SOGGA gives CaHO2V (No. 123) (remark: not the ground state; doubtful) a density of states within about 0.2 eV of the Fermi energy of 0.391 states/eV per atom, a shear modulus (VRH average) of 93.68 GPa, an isotropic Young's modulus in the Voigt–Reuss–Hill (VRH) scheme of 235.8 GPa, an elastic stiffness c11 of 405.2 GPa, an elastic stiffness c12 of 143.9 GPa and an elastic stiffness c13 of 48.14 GPa.
HSE06 hybrid DFT predicts that MgS4SeZn4 (No. 160) has a calculated minimum direct band gap of 2.802 eV.
HSE06 hybrid DFT predicts that MnSe (No. 36) has a net spin moment of 0.00 μ_B/atom.
DFT-LDA gives AlCaSiZn2 (No. 119) a formation enthalpy of -0.33 eV per atom.
GGA-PBEsol predicts that BiCl6InK2 (No. 146) (+1.12% [11-20]/[0001] shear strain) has a lowest q = 0 optical phonon frequency ν_opt (minus sign if imaginary) of 51.33 cm⁻¹, a mean electronic dielectric constant ε∞ of 3.828 and an orientationally averaged refractive index in the long-wavelength limit of 1.957.
PET-OMAD-S (machine-learned potential) gives CoGaGe (No. 216) a shear modulus (VRH average) of 48.51 GPa, an isotropic Young's modulus in the Voigt–Reuss–Hill (VRH) scheme of 129.8 GPa, an elastic stiffness c11 of 188.8 GPa, an elastic stiffness c12 of 105.4 GPa, an elastic stiffness c44 of 53.65 GPa and a Hill-averaged Poisson ratio of 0.338.
AM05 gives RbNaO (R-3m) (remark: doubtful: it relaxed to a cell whose proportions differ from the given one's by over 8%) a reciprocal of the direction-averaged inverse hole effective mass of 7.620 m0.
r2SCAN meta-GGA gives PtSi3Sr (No. 107) an atomic volume of 18.5 A^3/atom.
CAM-B3LYP predicts that BeMnO4Zn2 (No. 121) has a largest local spin magnetic moment μ_spin of 4.258 Bohr magnetons.
GGA-PBEsol gives Lu3Ni2Rh (No. 123) an atomic volume of 17.5 A^3/atom.
GGA-PBEsol gives Cu2GeO2 (No. 15) an atomic volume of 12.4 A^3/atom.
HSE06 hybrid DFT gives Ag3CrS4 (No. 215) (in the unit cell of CrAg3Se4) a net spin moment of 0.25 μ_B/atom.
r2SCAN meta-GGA predicts that CdMn2O4Zn (No. 121) (remark: not the ground state) has a net spin moment of 1.25 μ_B/atom.
r²SCAN+D3(BJ) predicts that O4Zn2Zr (No. 74) has an atomic volume of 11.7 A^3/atom.
r2SCAN meta-GGA predicts that AlAs4Ga3In2Sb2 (No. 8) has a highest Γ-point phonon frequency of the simulation cell of 350.4 cm⁻¹ and an excess enthalpy over a mechanical mixture of Cm InGa2As2Sb and Cm InAl2As2Sb of 8.465 meV/atom.
TASK predicts that Ca5MgTe6 (No. 157) has an electron band mass of 0.57 m0.
vdW-DF2 predicts that AgGaHfPd (No. 216) (in the unit cell of HfPdCuGa) has a density of states within about 0.2 eV of the Fermi energy of 0.380 states/eV per atom and an average Fermi velocity of 5.556 10⁵ m/s.
SCAN+rVV10 predicts that CSi6Sn (No. 111) (under biaxial strain of -1.2% in the (001) plane) has an E(ε) − E(0) of 3.203 meV/atom and a mean in-plane normal stress in the tension-positive convention of -2.344 GPa.
GFN1-xTB (tight binding) gives Mo3S2Se6Ti (No. 156) (under biaxial strain of -1.5% in the (0001) plane) (remark: doubtful: it relaxed to a cell whose proportions differ from the given one's by over 8%) an E(ε) − E(0) of 4.126 meV/atom and a mean in-plane normal stress in the tension-positive convention of -2.389 GPa.
HSE06 hybrid DFT gives Mn3Te4Zn (No. 160) (remark: not the ground state) a net spin moment of 1.88 μ_B/atom.
DFT-LDA gives Ag2GeS4Sr (No. 23) a lowest q = 0 optical phonon frequency ν_opt (minus sign if imaginary) of 46.49 cm⁻¹.
LDA+U gives GaO4Ta (No. 216) an electron band mass of 0.56 m0.
r2SCAN meta-GGA predicts that CaMo2O5 (P21/m) has a density of states within about 0.4 eV of the Fermi energy of 0.405 states/eV per atom.
BEEF-vdW predicts that AgAlMg2Se4 (No. 121) has an elastic stiffness c13 of 39.64 GPa, an elastic stiffness c33 of 56.27 GPa, an elastic stiffness c44 of 23.50 GPa, a Hill-averaged Poisson ratio of 0.338, a polycrystalline longitudinal elastic wave velocity vl of 4.189 km/s and a transverse wave speed cT in a polycrystalline solid of 2.071 km/s.